## low quartz (SiO2), C-Cu pair (C(Si)–Cu(i)), charge 0, C1 symmetry, local vibrational mode: the 3rd highest of 3, in a phonon gap
PBEsol at r2SCAN's lattice results
remark: its lab check passed, but had no case like this
harmonic vibrational frequency: 926 cm⁻¹

## hydroxylated monoclinic ZrO2(-111), with 4.5 bridging OH per nm², band of the O-H stretch of OH bonded to Hf and two Zr (one mode per cell) at the reacting site before the step O-H* + O-HfCl3* → (O)2HfCl2* + HCl (earlier: HfCl4 binds at O-H and loses Cl as HCl), 1.3 nm² cell
rev-vdW-DF2 results
remark: such values missed their lab check in r2SCAN+rVV10
harmonic frequency: 3596 cm⁻¹

## theta-Al2O3 (space group C2/m), Hf on Al's site next to interstitial H, charge -2, Cs symmetry, local vibrational mode: the highest of 3
r²SCAN results
harmonic vibrational frequency: 1699 cm⁻¹
harmonic wavenumber for a supercell of 100 lattice sites with single-k-point sampling: 1717 cm⁻¹
harmonic LVM frequency ω after D-for-H substitution at the defect: 1223 cm⁻¹

## zinc-blende ZnS(110) with 1 ML of H2S (one per surface Zn), one-third dissociated into SH and H, band of the S-H stretch of weakly hydrogen-bonded SH2 bonded to Zn (the lower in wavenumber of 2 such; one mode per cell) at the reacting site before the step S-H* + MoO2Cl2 → S-MoO2Cl* + HCl, 1.2 nm² cell
rev-vdW-DF2 results
harmonic frequency: 2240 cm⁻¹

## clean Si0.5Ge0.5(001)-2×1, band of the Si-C stretch of CH3 bonded to Si (mixed with the wag of SiH2 bonded to C and Si; one mode per cell) at the reacting site after the step SiH3CH3(g) → SiH2CH3* + H* (at the two atoms of one dimer (bare Si and bare Si)), 2.5 nm² cell
r2SCAN+rVV10 results
remark: the product may have lower forms
harmonic frequency: 708 cm⁻¹
harmonic band position after H → D exchange: 630 cm⁻¹

## bare Ir(111), band of the C-O stretch of CO bonded to three Ir (one mode per cell) at the reacting site after the step CoCp(CO)2 → Co(C5H5)(CO)* + CO*, 1.0 nm² cell
rev-vdW-DF2 results
remark: such values missed their lab check in r2SCAN+rVV10; the product may have lower forms
harmonic frequency: 1680 cm⁻¹

## (2×1)-reconstructed Si(100) surface with each dimer atom capped by a single H, band of the antisymmetric stretch of H bonded to Ru and Si (one mode per cell) at the reacting site after the step Si-H* + Ru(EtCp)(dmpd) → Si-Ru(EtCp)* + Hdmpd (dmpd = 2,4-dimethylpentadienyl), 1.2 nm² cell
r2SCAN+rVV10 results
remark: the product may have lower forms
harmonic frequency: 1080 cm⁻¹
harmonic band position after H → D exchange: 778 cm⁻¹

## 4H-SiC, O-Ti pair (O(C)–Ti(Si)), 4H polytype, charge -1, Cs symmetry, local vibrational mode: the only one, in a phonon gap
HSE06 at r2SCAN's lattice results
remark: its lab check passed, but had no case like this
harmonic vibrational frequency: 649 cm⁻¹

## aminated m-HfO2(001) carrying 3.8 μ2-NH2 and 3.8 μ2-OH per nm², band of the O-H stretch of hydrogen-bonded OH bonded to three Hf (one mode per cell) at the reacting site after the step N-H* + HfCl4 → N-HfCl3* + HCl, 1.1 nm² cell
r2SCAN+rVV10 results
remark: such values missed their lab check in r2SCAN+rVV10; the product may have lower forms
harmonic frequency: 3532 cm⁻¹
harmonic band position after H → D exchange: 2567 cm⁻¹

## bare β-Si3N4(0001), band of the C-H stretch of CH3 bonded to two Si (the 2nd highest in wavenumber of 3 such; one mode per cell) at the reacting site after the step SiMe3(NMe2) → SiMe3* + NMe2*, 1.5 nm² cell
rev-vdW-DF2 results
remark: such values missed their lab check in r2SCAN+rVV10; the product may have lower forms
harmonic frequency: 2923 cm⁻¹

## zinc-blende GaP (space group F-43m), Mg on Ga's site next to N on P's site, charge -1, C3v symmetry, local vibrational mode: the highest of 3, 2-fold degenerate
PBEsol at r2SCAN's lattice results
harmonic wavenumber for a supercell of 64 lattice sites with single-k-point sampling: 507 cm⁻¹

## 2H-WS2, N-N pair (N(S)–N(S)), 2H polytype, at the measured lattice, charge 0, Cs symmetry, local vibrational mode: the 4th highest of 8, shared by the defect's N and N
r²SCAN results
harmonic vibrational frequency: 593 cm⁻¹
ω_harm (¹⁴N → ¹⁵N at both defect N sites): 574 cm⁻¹

## pristine rutile SnO2(110) surface, band of the Mo-O stretch of O bonded to Mo (one mode per cell) at the reacting site after the step MoO2Cl2 → MoO2Cl* + Cl*, 1.3 nm² cell
PBEsol results
remark: such values missed their lab check in r2SCAN+rVV10; the product may have lower forms
harmonic frequency: 1025 cm⁻¹

## bixbyite In2O3 (space group Ia-3), N on O's site next to Ti on In's site, charge +3, C1 symmetry, local vibrational mode: the 2nd highest of 2 found about its light atoms, mainly a stretch of Ti-N
r²SCAN results
remark: its lab check passed, but had no case like this; may lie within the host's longitudinal optical band
harmonic vibrational frequency: 642 cm⁻¹
ν̃_harm (¹⁴N → ¹⁵N at the defect's N): 639 cm⁻¹
harmonic wavenumber with ⁴⁶Ti in place of ⁴⁸Ti at a Ti 1.98 Å from the defect's N: 644 cm⁻¹

## cubic Y2O3 (space group Ia-3), Al-N pair (Al(Y)–N(O)), charge +4, C1 symmetry, local vibrational mode: the 3rd highest of 6
RPBE at r2SCAN's lattice results
remark: its lab check passed, but had no case like this
harmonic vibrational frequency: 814 cm⁻¹

## O/Ru(0001) at θ = 1/4 ML, hcp hollow sites, (2×2), band of the symmetric N-C stretch of CH3 bonded to N (one mode per cell) at the reacting site after the step SiMe3(NMe2) → SiMe3* + NMe2*, 1.0 nm² cell
rev-vdW-DF2 results
remark: such values missed their lab check in r2SCAN+rVV10; the product may have lower forms
harmonic frequency: 897 cm⁻¹

## bare Mo(110), band of the skeletal bend at N bonded to two C and two Mo (the higher in wavenumber of 2 such; one mode per cell) at the reacting site after the step NMe2* → MeN=CH2* + H* (earlier: NMe2 is adsorbed alone), 1.1 nm² cell
PBEsol results
remark: such values missed their lab check in r2SCAN+rVV10; the product may have lower forms
harmonic frequency: 519 cm⁻¹

## Ge(100)-(2×1), with one SH and one H on each dimer, and every SH on the same side of the row, band of the antisymmetric C-H stretch of CH3 bonded to N (the higher in wavenumber of 2 such; 3 modes per cell) at the reacting site after the step S-H* + Hf(NMe2)4 → S-Hf(NMe2)3* + HNMe2, 1.3 nm² cell
r2SCAN+rVV10 results
remark: the product may have lower forms
intensity-weighted centroid of the harmonic frequencies: 3084 cm⁻¹
anharmonic wavenumber ν̃_anh (Morse approximation): 2953 cm⁻¹
harmonic band position after H → D exchange: 2282 cm⁻¹

## zinc-blende InP (space group F-43m), N-H pair (N(P)–H(i)), charge +1, C3v symmetry, local vibrational mode: the 3rd highest of 4, 2-fold degenerate
r²SCAN results
harmonic vibrational frequency: 415 cm⁻¹
harmonic wavenumber for a supercell of 64 lattice sites with single-k-point sampling: 425 cm⁻¹
harmonic LVM frequency ω after D-for-H substitution at the defect: 396 cm⁻¹
ν̃_harm (¹⁴N → ¹⁵N at the defect's N): 403 cm⁻¹

## zinc-blende AlAs (space group F-43m), vacancy-H pair (Va(As)–H(i)), charge +2, C3v symmetry, local vibrational mode: the 3rd highest of 3, mostly of atoms other than the defect's H, in a phonon gap
PBEsol at r2SCAN's lattice results
remark: its lab check passed, but had no case like this
harmonic wavenumber for a supercell of 64 lattice sites with single-k-point sampling: 265 cm⁻¹

## clean (111) surface of platinum, band of the symmetric Ru-O stretch of O bonded to Pt and Ru (one mode per cell) at the reacting site after the step RuO4 → RuO3* + O*, 1.1 nm² cell
rev-vdW-DF2 results
remark: such values missed their lab check in r2SCAN+rVV10; the product may have lower forms
harmonic frequency: 722 cm⁻¹

## AlN(10-10) fully covered with Al–NH2 and N–H groups (one adsorbate per top-layer Al or N), band of the antisymmetric Al-N stretch of NH bonded to three Al (2 modes per cell) at the reacting site after the step N-H* + N-Hf(NH2)3* → (N)2Hf(NH2)2* + NH3 (earlier: HfCl4 binds at N-H and loses Cl as HCl, then NH3 replaces the grafted group's Cl with NH2, releasing HCl (three times)), 0.9 nm² cell
PBEsol results
remark: the product may have lower forms; less sure, as it couples to atoms that were held
intensity-weighted centroid of the harmonic frequencies: 673 cm⁻¹

## bare Cu(111), band of the symmetric Si-C stretch of CH3 bonded to Si (one mode per cell) at the reacting site after the step SiMe3(NMe2) → SiMe3* + NMe2*, 0.9 nm² cell
rev-vdW-DF2 results
remark: such values missed their lab check in r2SCAN+rVV10; the product may have lower forms
harmonic frequency: 592 cm⁻¹